DFT results

* 4H-SiC (space group P6_3mc), substitutional Rh impurity at the Si site (Rh_Si), 4H polytype, charge -1, spin 1, on the hexagonal site of Si, about Cs symmetry, nucleus: C with 3 Si at 1.83 to 1.84 Å and 1 Rh at 2.06 Å, 2.06 Å from the atom with the most spin: DD-PBE0 on HSE06 geometries (remark: the ground state is unsure) isotropic ¹³C hyperfine coupling constant 10.2 MHz, dipolar part of the ¹³C hyperfine interaction, (A∥ − A_iso)/2 7.31 MHz, local spin population from Voronoi analysis 0.187 electrons
* cubic diamond (C), substitutional Zn (Zn_C), charge +1, spin 3/2, about Td symmetry, nucleus: C with 3 C at 1.50 Å and 1 Zn at 1.82 Å, with the most spin, mean of 4 alike: HSE isotropic ¹³C hyperfine coupling constant 17.8 MHz, dipolar part of the ¹³C hyperfine interaction, (A∥ − A_iso)/2 15.9 MHz, local spin population from Voronoi analysis 0.393 electrons, s-orbital spin population in the atom's PAW sphere 0.016 electrons, Np↑ − Np↓ in the atom's PAW sphere 0.263 electrons
* monoclinic ZrO2, substitutional C impurity at the O site adjacent to a substitutional C impurity at the O site (C_O–C_O), charge -1, spin 1/2, on the O site with 4 Zr at a mean 2.21 Å and the O site with 3 Zr at a mean 2.09 Å, about C1 symmetry, nucleus: C with 1 C at 1.44 Å and 4 Zr at 2.14 to 2.41 Å, part of the defect, 1.44 Å from the atom with the most spin: PBEsol on HSE06 geometries (remark: this charge is never the stable one) isotropic ¹³C hyperfine coupling constant -3.46 MHz, dipolar part of the ¹³C hyperfine interaction, (A∥ − A_iso)/2 14.2 MHz, local spin population from Voronoi analysis 0.183 electrons
* ordered Hf0.5Zr0.5O2 (space group Pc), substitutional C impurity at the O site adjacent to a substitutional La impurity at the Zr site (C_O–La_Zr), polar orthorhombic phase, Hf and Zr in alternate (001) planes, charge 0, spin 1/2, on the O site with 1 Hf and 2 Zr at a mean 2.11 Å, about C1 symmetry, nucleus: C with 1 O at 1.44 Å, 1 Hf at 2.16 Å, 2 Zr at 2.18 to 2.88 Å and 1 La at 2.53 Å, part of the defect and with the most spin: r2SCAN on HSE06 geometries (remark: in a test radical the isotropic part was over 25% off the all-electron value) isotropic ¹³C hyperfine coupling constant 125 MHz, dipolar part of the ¹³C hyperfine interaction, (A∥ − A_iso)/2 64.3 MHz
* wurtzite AlN (space group P63mc), C on N's site next to Si on Al's site, charge +1, spin 1/2, about Cs symmetry, nucleus: C with 1 Si at 1.82 Å and 3 Al at 1.99 to 2.11 Å, part of the defect and with the most spin: PBEsol on HSE06 geometries isotropic ¹³C hyperfine coupling constant 27.2 MHz, dipolar part of the ¹³C hyperfine interaction, (A∥ − A_iso)/2 45.6 MHz, local spin population from Voronoi analysis 0.509 electrons
* β-Si3N4 (space group P6_3/m), substitutional C impurity at the Si site adjacent to a substitutional Ti impurity at the Si site (C_Si–Ti_Si), charge +1, spin 1/2, about C1 symmetry, nucleus: C with 3 N at 1.36 to 1.39 Å, part of the defect, 2.6 Å from the atom with the most spin: DD-PBE0 on HSE06 geometries isotropic ¹³C hyperfine coupling constant 0.20 MHz, dipolar part of the ¹³C hyperfine interaction, (A∥ − A_iso)/2 0.85 MHz, local spin population from Voronoi analysis -0.001 electrons
* alpha-Al2O3, substitutional C impurity at the O site adjacent to a substitutional C impurity at the O site (C_O–C_O), charge -1, spin 1/2, about C1 symmetry, nucleus: C with 1 C at 1.59 Å and 4 Al at 1.92 to 2.13 Å, part of the defect, 1.59 Å from the atom with the most spin: r2SCAN on HSE06 geometries (remark: in a test radical the isotropic part was over 25% off the all-electron value) isotropic ¹³C hyperfine coupling constant 13.7 MHz, dipolar part of the ¹³C hyperfine interaction, (A∥ − A_iso)/2 18.8 MHz